Computed values

- amorphous InGaZnO4 of low density (4.75 g/cm³), Ga atom (bonded to 4 O at 1.84 to 1.95 Å), defect-free, quenched sample 5: r²SCAN with semicore states (remark: such values missed their lab check; a learned potential made the glass) ⁷¹Ga QCC (C_Q) 38.8 MHz